{"compound": "Cs3K2AuAs2 (cesium potassium gold arsenide)", "space_group": "R-3m", "system": "(11-20) facet, 11.9-Å-thick slab", "method": "N12", "valence band maximum below the vacuum level [eV]": 1.79}
{"compound": "MgPbSnS3 (magnesium lead tin sulfide)", "space_group": "P3m1", "system": "(11-20) facet, 7.9-Å-thick slab", "method": "HSE06 hybrid DFT", "valence band maximum below the vacuum level [eV]": 5.07}
{"compound": "SrIrO4 (strontium iridium oxide)", "space_group": "C2/c", "system": "(0 0 1) facet, 10.2-Å-thick slab", "method": "r2SCAN meta-GGA", "valence band maximum below the vacuum level [eV]": 5.40}
{"compound": "CdI2 (cadmium iodide)", "system": "Hg_Cd in a sheet, 1-in-12 replacement", "method": "vdW-DF2", "valence band maximum below the vacuum level [eV]": 6.59}